Formula	System	Method	Remark	Change in adsorption energy relative to the clean surface (positive = weaker binding) [eV]
SiH3 adsorbed on Ru(0001) precovered with 1.9 acac per nm²	1.59 nm² cell, acac: acetylacetonate	RPBE//rev-vdW-DF2	the same calculation in rev-vdW-DF2 missed its lab check on clean surfaces; a bond is so stretched that an adsorbate may be little more than its pieces; the clean surface's cell may differ in width	0.45
MoO2Br2* on NH-precovered Mo(110), 7.1 NH nm⁻²	A = 1.12 nm²	optB88-vdW//rev-vdW-DF2	the same calculation in rev-vdW-DF2 missed its lab check on clean surfaces; the layer rearranges into a higher form than its reference, and a lower one may exist; it may split as it lands; the layer has a lower arrangement that the search missed; the search may have missed a lower arrangement of the layer	0.61